Calculated properties

Crystal & Space group & System & Functional & Remark & Result \\
\hline
KRb3Li4Te4 & I4mm & - & HSE06 & - & formation energy from the elements -1.19 eV per atom \\
Zr4Ta2Si3C2 & C2, no. 5 & - & BEEF-vdW & - & formation energy from the elements -0.36 eV per atom \\
Ca6Mg5Al & C2/m, no. 12 & neutral Ca vacancy (next to 2 Al, 6 Ca and 6 Mg), 24-atom cell, from the pure elements & HSE06 & doubtful: it includes the strain energy of another functional's geometry & formation energy 1.04 eV \\
InGa5Al2P8 & Pm, no. 6 & neutral H interstitial defect, 32-atom cell, from the pure elements & HSE06 & doubtful: it includes the strain energy of another functional's geometry & formation energy 2.37 eV \\
TiTaGe & I4/mmm, no. 139 & Nb-for-Ta substitution, 1 in 10 & PBEsol & - & electronic density of states near the Fermi level (within about 0.4 eV) 0.612 states/eV per atom \\
La2PuB6C3 & R-3m, no. 166 & - & LDA & not the ground state & electronic density of states near the Fermi level (within about 0.4 eV) 0.692 states/eV per atom; spin polarization near the Fermi level 60.83 %; maximum local spin moment 4.779 Bohr magnetons \\
TaAu5 & P4/mmm & (110) surface, 4.1 Å film & LDA & - & vacuum work function 5.02 eV \\
CaCuAs & I4_1md, no. 109 & (110) surface plane, 5.8 Å film & r2SCAN+D3(BJ)-ATM+SOC & - & electron affinity 3.26 eV \\
SrPb3Sb2O & Imm2, no. 44 & - & SevenNet-0 (machine-learned potential) & doubtful: it relaxed to a cell whose proportions differ from the given one's by over 8% & max. Γ phonon freq. (computed cell) 280.2 1/cm; energy of mixing ΔE_mix (reference states: Sr4Sb2O and Pb4Sb2O, both in space group I4mm) -72.40 meV atom⁻¹ \\
Mg4YCu2 & R-3m, no. 166 & (10-11) surface plane, 8.1 Å film & LDA & doubtful: it includes the strain energy of another functional's geometry & specific surface energy 1.02 J/m^2 \\
Nb6WAl & Pm-3 & neutral Al-on-W antisite, 32-atom cell, from the pure elements & PBEsol & - & formation energy -0.86 eV \\
HRhS2 & Pmn2_1, no. 31 & - & rVV10 & - & hole effective mass (harmonic mean over directions) 0.925 m₀; G_VRH 28.81 GPa; aggregate Young's modulus Y (VRH) 71.34 GPa; isotropic Poisson ratio (VRH) 0.238 \\